Computed values

Formula & System & Theory & Shortest adsorbate–surface C–Ti distance (C of the adsorbate, Ti of the surface) [Å] & Height of the precursor Ru atom above the topmost heavy atom of the undisturbed layer [Å] & Bader charge of the adsorbate [e] \\
\hline
bare TiN(100) & bis(ethylcyclopentadienyl)ruthenium adsorbed on a full inhibitor layer of iodoethane (bound by EtI → C2H5* + I*; 1.7 per nm²), 1.78 nm² cell & r2SCAN+rVV10 & 2.65 & 1.7 & 0.01 \\